| Formula | Space group | Functional | Total magnetic moment per atom [μB/atom] |
|---|---|---|---|
| ScNi2As2 | I4/mmm, No. 139 | r2SCAN | 0.0 |
| HgS | P3221, No. 154 | PBE | 0.0 |
| LaCuAsH | P3m1, No. 156 | PBE | 0.0 |
| CsNaPdH2 | Cmcm, No. 63 | r2SCAN | 0.0 |